With rev-vdW-DF2//r2SCAN+rVV10, we obtain for the reaction [O]* + MoO2(acac)2 → acac* + [O]MoO2(acac) (MoO2(acac)2 = bis(acetylacetonato)dioxomolybdenum) at a full inhibitor layer of acetic acid (bound by AcOH → C2H3O* + O* + ½ H2; 3.9 per nm²) on bare Mo(110) (1.54 nm² cell) (remark: not checked against measurements) an overall reaction energy, separated reactants to separated products of 2.83 eV. Calculations on the reaction S-H* + Hf(NMe2)4 → S-Hf(NMe2)3* + HNMe2 (first ligand exchange) on SH/H-terminated Ge(100)-(2×1), one of each per dimer, with all SH groups on the same side of the dimer row (1.28 nm² surface cell) with r2SCAN+rVV10 (remark: the reference surface relaxed to a lower form) yield a R(H-N) in the transition-state geometry, new bond of 1.61 angstrom, a R(Hf-S) in the transition-state geometry, new bond of 4.17 angstrom, a d(S–H) at the TS (bond cleaved) of 1.48 angstrom, a d(Hf–N) at the TS (bond cleaved) of 2.10 angstrom and a lower bound on the magnitude of the imaginary frequency at the transition state of 218 cm⁻¹. Calculations on a random distribution of interstitial oxygen in IrAl intermetallic [Pm-3m] (defect-to-lattice-site ratio 6.1:100, frozen ions, orientationally averaged) with PBEsol + Kubo-Greenwood (remark: not checked against measurements; spin-orbit coupling, which is left out, would probably raise it; a cell changed shape, which a film might not allow; not fully relaxed) yield a residual (zero-temperature) resistivity of 154 uOhm cm and a ratio of residual resistivity ρ0 to defect content of 25 μΩ cm per % of sites. Calculations on the reaction SiH3Cl(g) → SiH3* + Cl* (dissociative adsorption) at two neighbouring top atoms (bare Si and bare Si) on 4H-polytype SiC(0001) otherwise covered by H (0.98 nm² surface cell) with transition-state theory on rev-vdW-DF2//r2SCAN+rVV10 (remark: r2SCAN+rVV10 missed its lab check on barriers; a spin crossing wasn't calculated; its electronic state is in doubt) yield a log₁₀ of the rate of crossing the barrier from the gas, per free site, in s⁻¹, at p = 1 Torr and T = 1100 °C of 3.9, a log₁₀ of the rate of crossing the barrier from the gas, per free site, in s⁻¹, at p = 1 Torr and T = 1350 °C of 3.8 and a log₁₀ of the rate of crossing the barrier from the gas, per free site, in s⁻¹, at p = 1 Torr and T = 1600 °C of 3.9. Calculations on the bond scission of adsorbed RuO(CH2CHCHCH2) that gives Ru(CH2CHCHCH2)* and O* on ruthenium (10-11) with optB88-vdW//rev-vdW-DF2 (remark: this method puts whole depositions too far uphill) yield a reaction energy for separately adsorbed reactants and products of -0.25 eV. Calculations on the reaction TiCl4 → TiCl3* + Cl* on bare TiN(100) (1.16 nm² cell) with RPBE//r2SCAN+rVV10 (remark: r2SCAN+rVV10 missed its lab check on barriers; a structure isn't fully relaxed; the path was followed in a higher electronic state) yield a transition-state energy relative to the adsorbed state of 1.13 eV and a transition-state energy relative to the separated reactants of -0.95 eV. Calculations on a W-on-Sn substitution in rutile SnO2 [P42/mnm] (ground-state configuration in each charge state) with r²SCAN (remark: not checked against measurements) yield an ε(2+/+) − Ev of 1.32 eV, a pressure coefficient of the (+2/+1) transition level relative to the valence band maximum of 2 meV/GPa and a linear pressure coefficient of E_CBM − ε(+2/+1) of 52 meV/GPa. Calculations on bis(cyclopentadienyl)dihydridomolybdenum adsorbed on a full inhibitor layer of bis(dimethylamino)dimethylsilane (bound by SiMe2(NMe2)2 + H* → SiC4H12N* + C2H7N; 2.1 per nm²), less one molecule per cell, on amorphous SiO2 film surface with an areal OH density of 4.1/nm² (1.45 nm² supercell) with transition-state theory on r2SCAN+rVV10 (remark: not checked against measurements; one patch of a glass that a learned potential made; the reference layer relaxed to a lower form; the slab has a lower form; with estimated vibrations) yield an Arrhenius activation energy for molecular desorption (250 °C) of 0.63 eV, a base-10 logarithm of the Arrhenius A factor for non-dissociative desorption in s⁻¹ at 250 °C of 17.0, a 150 °C rate constant for desorption as the intact molecule, as log10(k/s⁻¹) of 9.5, a 250 °C rate constant for desorption as the intact molecule, as log10(k/s⁻¹) of 11.0 and a 350 °C rate constant for desorption as the intact molecule, as log10(k/s⁻¹) of 11.9.